First-principles data

When Cu substituting for Mg in MgZn2S2Te [Imm2] (1 in 5) is calculated with GGA-PBEsol, the substitution energy is 1.89 eV.
We ran PET-MAD-S 1.6 (machine-learned potential) on Ti-site Hf (Hf$_{\mathrm{Ti}}$) in TiV$_5$Sn$_2$ [No. 115] (1-in-4 replacement) and found that its substitution energy is 0.53 eV.
When N-site F (F$_{\mathrm{N}}$) in delta′-dititanium nitride (1-in-10 replacement) is calculated with GGA-PBEsol, the substitution energy is 1.28 eV.
We ran GGA-PBEsol on Nb-site Ca (Ca$_{\mathrm{Nb}}$) in D022 niobium trialuminide (1-in-9 replacement) and found that its substitution energy is 2.16 eV.
We ran r²SCAN on Sb substituting for Si (9-fold site) in La5Si3O [Fmmm] (1 in 12) and found that its substitution energy is -0.96 eV.
We ran GGA-PBEsol on Si substituting for Ge in ThGe [Fm-3m] (1 in 16) and found that its substitution energy is 0.32 eV.
We ran HSE on Si-site Br (Br$_{\mathrm{Si}}$) in FeSi-type ruthenium monosilicide (1-in-16 replacement) (remark: doubtful: it includes the strain energy of another functional's geometry) and found that its substitution energy is 5.89 eV.
When Se substituting for P (site 1 of 2) in In6P2As3Sb [P1] (1 in 4) is calculated with LDA (remark: doubtful: it includes the strain energy of another functional's geometry), the substitution energy is -0.21 eV.